Simulation summary

compound & case & functional & remark & result \\
\hline
InMe3 adsorbed on bare CoSi2(111), ending in a Si-Co-Si trilayer & coverage 0.91 per nm², reacted: split into InCH3 (on Co and Si), CH3 (on Co and Si) and CH3 (on Si), 2 In-C bonds opened & rev-vdW-DF2 & not checked against measurements; other products may be lower & reactive adsorption energy from the gas (negative if exothermic) -3.18 eV \\
rearranged OH-bearing amorphous Al2O3 surface at an adsorbed HF coverage of 7.2 nm⁻² & reaction HF(g) → HF(surface, split or whole), 1.11 nm² supercell & HSE06//r2SCAN+rVV10 & not checked against measurements; a rebuilt layer, which a real surface needn't reach; one patch of a glass that a learned potential made & mean reaction energy (from zero up to this coverage) -1.16 eV; mean reaction energy (from 5.4 per nm² up to this coverage) -1.05 eV \\